r²SCAN run on GaRu3 (I4/mmm) finished: formation energy = 0.00 eV/atom
Stillinger-Weber (force field) run on ordered Zn0.2Hg0.8S0.2Se0.2Te0.6 (Cm) (remark: without LO-TO splitting) finished: highest zone-center phonon frequency = 395 cm-1
HSE06 run on GaNi4Ti (F-43m) finished: density of states within about 0.2 eV of the Fermi level = 0.460 states/eV per atom
r²SCAN run on ordered AlAs0.5Sb0.5 (P-4m2), -1% strain applied along the [110] axis finished: energy relative to the unstrained cell = 0.561 meV/atom, uniaxial stress, positive in tension = -0.682 GPa
LDA run on ordered Mg0.5Zn0.5TlF3 (Fm-3m) finished: formation energy = -2.61 eV/atom
PBEsol run on Cs3La3S3Te2Se (Cm) finished: lowest optical phonon at the zone centre (negative if imaginary) = 42.68 cm⁻¹, mean electronic relative permittivity = 5.638, long-wavelength refractive index (mean over directions) = 2.374
r²SCAN run on Al2InP2Sb (Imm2) finished: hole mass (harmonic mean over directions) = 0.397 m_e
BEEF-vdW run on ordered In0.8Al0.2N (R3m) finished: volume = 15.1 Å³/atom
AM05 run on WFePb2O6 (Fm-3m) finished: calculated band gap = 0.00 eV
LAK run on Mg2Sc6N (Fm-3m) (remark: doubtful: it includes the strain energy of another functional's geometry) finished: formation energy = -0.47 eV/atom
r²SCAN+rVV10 run on Bi2Pb2STe4 (R3m) finished: formation energy = -0.35 eV/atom
PBEsol run on InNa3I2Cl4 (P-1) finished: formation energy = -1.40 eV/atom